CsAg₅Te₃ (P4₂/mnm, No. 136), Ni-for-Ag substitution, Wyckoff 8i, x = 0.01, y = 0.4, z = 0, growth conditions giving the defect its lowest formation energy
functional: r2SCAN+rVV10 with HSE06 band edges
defect formation energy ΔH_D,q (q = +1, E_F = E_V): 0.78 eV
defect formation energy ΔH_D,q (q = 0, E_F = E_V): 0.83 eV
defect formation energy ΔH_D,q (q = -1, E_F = E_V): 1.41 eV

Sr₃Al₂P₄ (101) (C2/c, No. 15), outermost layer Al, subsurface P, from the bulk band edges
functional: HSE06
VBM depth below vacuum: 4.06 eV

Y₃Ni₆Ga₂ (211) (Im3̄m, No. 229), outermost layer 2 Y, subsurface 2 Ni (out of 3 Ni) and 2 Ga
functional: r2SCAN
WF: 3.40 eV

Sr₂SnO₄ (100) (P4₂/ncm, No. 138), outermost layer half a plane of O, subsurface O
functional: r2SCAN
specific surface energy: 1.09 J m⁻²

MgZr₂O₅ (001) (Cmcm, No. 63), outermost layer O, subsurface ZrO, from the bulk band edges
functional: r2SCAN
VBM depth below vacuum: 6.69 eV

Ag₂S₂O₇ (100) (P1̄, No. 2), outermost layer O, subsurface O, O and 2 Ag
functional: r2SCAN
vertical relaxation of surface oxygen (negative towards the centre of the slab): 0.07 Å

Cd₂SeS (P4̄m2, No. 115), F-for-S substitution, Δμ at the growth limit of lowest defect ΔH_f
functional: r2SCAN+rVV10 with HSE06 band edges
remark: further charges may be stable
defect formation energy ΔH_D,q (q = +1, E_F = E_V): -0.33 eV
defect formation energy ΔH_D,q (q = -1, E_F = E_V): 3.13 eV

Y₃Au₃Sb₄ (I4̄3d, No. 220), Au self-interstitial, Δμ at the growth limit of lowest defect ΔH_f
functional: r2SCAN with HSE06 band edges
formation energy (E_F = E_g/2): 0.46 eV

PbFCl-type SmOCl (001), outermost layer Cl, subsurface Sm, from the bulk band edges
functional: r2SCAN
remark: 4f levels left out
VBM depth below vacuum: 7.63 eV

Sc₂TeSe₂ (Immm, No. 71), H in an interstitial position
functional: r2SCAN+rVV10 with HSE06 band edges
E(+1/-1) - E_VBM: 1.01 eV
E_CBM - E(+1/-1): 0.32 eV

SrCaCrF₇ (001) (Pnma, No. 62), outermost layer Ca, subsurface 2 F
functional: r2SCAN+U
filled surface-state position with respect to the VB maximum: 0.17 eV
surface LUMO depth below the bulk conduction band minimum: 0.16 eV
average surface stress (f_xx + f_yy)/2 (positive in tension): 0.4 N/m

Ag₂ZnSiO₄ (Pc, No. 7)
functional: r2SCAN
formation energy: -1.60 eV atom⁻¹

Au (Fm-3m), Ti migration by the vacancy mechanism, fcc, on Au's site, paired with a vacancy of Au
functional: r2SCAN
3D migration energy barrier E_m: 1.02 eV
highest saddle-point energy for solute jumps: 1.02 eV
Q_d: 1.41 eV
energy of vacancy formation: 0.46 eV
dopant–vacancy binding energy (positive for a bound pair): 0.08 eV

Ba₅LaO₆ (C2/m, No. 12)
functional: r2SCAN
formation energy: -2.83 eV atom⁻¹

wurtzite AlN, Zn-for-Al substitution next to a vacancy on the Al sublattice
functional: HSE06
remark: Zn_Al–v_Al(+1) can rearrange into a lower defect; Zn_Al–v_Al can rearrange into a lower defect; v_Al can rearrange into a lower defect
pairing energy (Fermi level at the valence band maximum, energy cost of separating the pair): 0.04 eV

Ba₃SiO₅ (I4/mcm, No. 140), La-for-Ba substitution, site multiplicity 8, Wyckoff letter h, frac. coords 0.18 0.68 0
functional: r2SCAN with HSE06 band edges
remark: further charges may be stable
number of unpaired electrons (q = +1): 0.00
number of unpaired electrons (q = 0): 1

anatase TiO₂, O-vacancy-assisted migration of O-site Cl, triply positive
functional: CCSD(T) embedded in RPA+
remark: The r2SCAN search in 96 sites also met a path whose top is at only about 1.5 eV; this method missed its lab check
energy barrier for migration in three dimensions: 1.81 eV

Ga₀.₂₅In₀.₇₅Se (P6₃/mmc, No. 194), disordered solid solution
functional: HSE06
calculated band gap: 1.33 eV

Ca(N₃)₂ (Fddd, No. 70), Ca vacancy (V_Ca) diffusion, ion charge: 2, path: the easiest
functional: r2SCAN on a learned potential's paths
diffusion barrier: 1.95 eV

2H-MoS₂ (P6₃/mmc, No. 194), Re-for-Mo substitution next to a vacancy on the S sublattice
functional: HSE06
remark: the donor level of Re_Mo is probably too deep
pairing energy (Re_Mo⁺¹ + V_S⁰ -> (Re_Mo–V_S)⁺¹, energy cost of separating the pair): 0.07 eV
pairing energy (Re_Mo⁺¹ + V_S⁻¹ -> (Re_Mo–V_S)⁰, energy cost of separating the pair): 0.72 eV
pairing energy (Re_Mo⁰ + V_S⁻¹ -> (Re_Mo–V_S)⁻¹, energy cost of separating the pair): 0.93 eV

Na(H₃PO₄)(HSO₄) (P2₁, No. 4), (101) slab, outermost layer Na, subsurface H, from the bulk band edges
functional: r2SCAN+rVV10
VBM depth below vacuum: 7.99 eV

cubic ZnSe, N-for-Se substitution
functional: HSE06
μ_spin(q = -1): 0 μB

InGa₂Sb₃ (Cc, No. 9), H in an interstitial position
functional: HSE06
remark: further charges may be stable
E(+1/-1) - E_VBM: 0.58 eV
E_CBM - E(+1/-1): 0.06 eV

Zr₂CO (101̄1) (R3̄m, No. 166), outermost layer half a plane of O, subsurface Zr
functional: r2SCAN
WF: 3.05 eV